DFT results

| Formula | Symmetry | Theory | Remark | Result |
|---|---|---|---|---|
| MgMn₂F₆ | #136 | r2SCAN+U | - | antiferromagnetic transition temperature 16 K; T_MFA 30 K; Curie-Weiss temperature θCW -27 K; bandwidth of spin-wave excitations 3.5 meV; maximum magnon velocity 0.99 km/s; spin-wave velocity along the slowest direction 0.33 km/s |
| MoCo2Ru | P4/mmm | r²SCAN | With all its spins parallel, the crystal lies 36 meV per spin above this order in r2SCAN, which is far less than in the model. So its spins don't follow the model, and none of these values can be relied on | antiferromagnetic transition temperature 204 K; T_MFA 353 K; Curie-Weiss temperature θCW -922 K; bandwidth of spin-wave excitations 192 meV; maximum magnon velocity 50 km/s; spin-wave velocity along the slowest direction 13 km/s |
| Gd2PoS2 | P-3m1 | r2SCAN+rVV10 | - | antiferromagnetic transition temperature 7.1 K; T_MFA 12 K; Curie-Weiss temperature θCW -17 K; bandwidth of spin-wave excitations 1.1 meV; maximum magnon velocity 0.60 km/s; spin-wave velocity along the slowest direction 0.29 km/s |
| C₂₈H₂₀Fe₂N₄O₂₀Sr | #2 | r2SCAN+rVV10 | - | antiferromagnetic transition temperature 1.1 K; T_MFA 3.1 K; Curie-Weiss temperature θCW -3.3 K; bandwidth of spin-wave excitations 0.33 meV; maximum magnon velocity 0.31 km/s; spin-wave velocity along the slowest direction 0.02 km/s |
| LiPdCrO₄ | #74 | r2SCAN+U | - | antiferromagnetic transition temperature 68 K; T_MFA 103 K; Curie-Weiss temperature θCW -93 K; bandwidth of spin-wave excitations 19 meV; maximum magnon velocity 7.0 km/s; spin-wave velocity along the slowest direction 4.9 km/s |
| V₄WFe | #123 | r²SCAN | - | antiferromagnetic transition temperature 863 K; T_MFA 1420 K; Curie-Weiss temperature θCW -2150 K; bandwidth of spin-wave excitations 635 meV; maximum magnon velocity 130 km/s; spin-wave velocity along the slowest direction 93 km/s |
| Fe2V4O13 | P21/c | r2SCAN+U | - | antiferromagnetic transition temperature 8.7 K; T_MFA 25 K; Curie-Weiss temperature θCW -24 K; bandwidth of spin-wave excitations 2.7 meV; maximum magnon velocity 1.4 km/s |
| ordered Zr₀.₅Ti₀.₅Zn₂ | #47 | r²SCAN | - | antiferromagnetic transition temperature 123 K; T_MFA 162 K; Curie-Weiss temperature θCW 79 K; bandwidth of spin-wave excitations 142 meV; maximum magnon velocity 35 km/s; spin-wave velocity along the slowest direction 19 km/s |